Simulation summary

[DFT-HSE06] oxygen vacancy with incorporated hydrogen near the interface between amorphous HfO2 and the amorphous Al2O3 beneath it, 5.5 angstroms inside the HfO2 (amorphous) from interface 1 (remark: one site in one model; a lower structure may be missing; the passivant doesn't stay bonded at the defect; includes a wider rearrangement of the stack; an unsure charge correction; not checked against measurements): binding energy (positive if bound) relative to interstitial H 5.8 Å into the amorphous HfO2 (Fermi level at the VBM of amorphous HfO2) = -0.16 eV, binding energy (positive if bound) relative to interstitial H 5.8 Å into the amorphous HfO2 (Fermi level at mid-gap of amorphous HfO2) = -0.16 eV